DFT results

monoclinic Bi2PN (P2) / r²SCAN+rVV10 / crystallographic density D_x 8.02 g cm⁻³ / E_hull (compound itself excluded from the hull) 87 meV per atom / cohesive energy E_c 3.46 eV/atom / density of states at the Fermi level 0.08 per eV per atom
monoclinic Ga2O5Se (C2/m) / r²SCAN+rVV10 / crystallographic density D_x 5.23 g cm⁻³ / E_hull (compound itself excluded from the hull) 33 meV per atom / cohesive energy E_c 4.48 eV/atom